DFT results

The (001) face of Cr$_2$PrSi$_2$C (P4/mmm) was studied in DFT (r2SCAN), where its work function equals 2.38 eV.

Within DFT (r2SCAN), the (170) surface of ThRhCd2 (Cmcm) is found to have a work function of 3.57 eV.

The (20-1) surface of Sr3PtZn3 (C2/m) was studied in DFT (r2SCAN), where its work function equals 2.34 eV.

Within DFT (r2SCAN), the (100) surface of Nb2CuAl3 (P4332) is found to have a work function of 4.15 eV.

The (011) face of AlReSc (Imma) was studied in DFT (r2SCAN), where its work function equals 3.55 eV.

The (121) face of Er$_2$GeSi$_2$ (Immm) was studied in DFT (r2SCAN), where its work function equals 3.47 eV.

Within DFT (r2SCAN), the (10$\bar{1}$2) face of Ta$_3$HfC$_2$ (P$\bar{3}$m1) is found to have a work function of 4.18 eV.

The (123) face of SnCu$_2$Tl$_2$Te$_4$ (Ibam) was studied in r²SCAN+rVV10, where its work function equals 4.56 eV.

The (10$\bar{1}$3) face of Al$_3$Ta$_2$Hf$_2$ (P6/mmm) was studied in DFT (r2SCAN), where its work function equals 4.09 eV.

Within DFT (r2SCAN), the (10$\bar{1}$2) face of Ti$_3$C$_2$P (P6$_3$/mmc) is found to have a work function of 3.46 eV.

Within DFT (r2SCAN), the (021) surface of Hf3InO (Cmcm) is found to have a work function of 4.09 eV.

The (001) face of Sn$_4$S$_5$ (I4/m) was studied in r²SCAN+rVV10, where its work function equals 4.67 eV.